{"compound": "P4/mmm TiAl(101) on P41212 TeO2(110), fit 3", "method": "r2SCAN+rVV10", "minimum atom–atom distance between film and substrate [Å]": 1.77, "dipole potential step across the interface [eV]": 0.00794}